DFT results

At the rev-vdW-DF2 level, CdZnO2 (space group P4mm) (on the lattice of CdSnO2) shows a calculated band gap of 0.00 eV.
At the GW (G0W0 from PBE) level, LaLuO3 (space group P3m1) (remark: doubtful) shows a calculated band gap of 5.35 eV. In experiments on LaLuO3 (perovskite, Pnma), the optical gap is 5.6 eV.